Computed values

According to DFT (PBEsol), Ta₃Au₂ (I4/mmm) has an E_form of -0.18 eV/atom.

According to rev-vdW-DF2, 1T-TiTe₂ has a density of electronic states g(E) within roughly 0.2 eV on either side of the Fermi level of 0.503 states/eV per atom and an average v_F of 4.099 10⁵ m/s.

At the HSE12s level, CuCd₂GaS₄ (I4̄) shows a lowest q = 0 optical phonon frequency ν_opt (minus sign if imaginary) of 66.31 1/cm.

At the DFT-LDA level, Sr₂PtCu (R3m) shows a density of electronic states g(E) within roughly 0.2 eV on either side of the Fermi level of 0.684 states/eV per atom and an average v_F of 4.136 10⁵ m/s.

According to DFT (PBEsol), ordered ZnIn₁.₅Ga₀.₅O₄ (R3̄m) has an orientationally averaged refractive index in the long-wavelength limit of 2.168.

At the r2SCAN meta-GGA level, TaNb2Sb3 (I41md) shows a cell volume per atom of 21.2 Å3/atom.

According to HSE06 hybrid DFT, CsMgAgS2 (Cmme) (+3% biaxial strain in the (010) plane, other dimensions held) has a calculated lowest direct bandgap of 3.330 eV, an E_strain of 7.690 meV atom⁻¹ and an average in-plane normal stress (+ tensile, − compressive) of 1.351 GPa.

At the vdW-DF-C09 level, Fe4Ir (I4/m) (+3% uniaxial strain along [110]) shows a density of electronic states g(E) within roughly 0.2 eV on either side of the Fermi level of 0.844 states/eV per atom, a spin polarization near E_F of 14.79 % and a maximum atom-resolved spin moment of 2.616 μ_B.

At the PET-OMat-S (machine-learned potential) level, Zr2RuN3 (P-3m1) shows a cell volume per atom of 11.2 Å3/atom.

At the HSE06 hybrid DFT level, Co₂HfSi₂ (I4/mmm) (under biaxial strain of +3% in the (100) plane) shows a density of electronic states g(E) within roughly 0.2 eV on either side of the Fermi level of 0.297 states/eV per atom, an E_strain of 26.78 meV atom⁻¹ and an average in-plane normal stress (+ tensile, − compressive) of 10.70 GPa.

According to CAM-B3LYP, LuScB₂O₆ (R3̄) (-1% [0001] uniaxial strain) has a calculated electronic band gap of 9.98 eV.

According to DFT-LDA, BaTaNbO₆ (Cm) (-0.75% [001] uniaxial strain) has an E_strain of 0.384 meV atom⁻¹ and a uniaxial stress σ (positive in tension) of -1.143 GPa.

According to r2SCAN meta-GGA, Hf₂ZnN (R3̄m) has a D_calc of 11.78 g/cm3, an average nearest-neighbor distance of 2.396 Å, an a of 3.214 Å, a lattice constant c of 20.63 Å and a Hf-site bond length averaged over the 3 nearest neighbours of 2.239 Å.

At the DFT (PBEsol) level, spinel CdIn2O4 (Fd-3m) (-1.2% biaxial strain in the (111) plane) (remark: without LO-TO splitting) shows a highest-frequency Γ mode without LO–TO splitting of 593 1/cm.

At the MACE-MPA-0+D3(BJ) (machine-learned potential) level, Rb₂SrCd₂O₄ (C2/m) shows a Hill shear modulus of 22.73 GPa, a VRH Young's modulus of 58.19 GPa, an isotropic Poisson ratio (VRH) of 0.280, an aggregate compressional wave velocity V_P of 3.862 km/s, a shear sound speed (polycrystalline) of 2.135 km/s and a Debye temperature from elastic constants of 259.8 K.

According to HISS, TaW₂Ru (C2/m) has a calculated electronic band gap of 0.00 eV.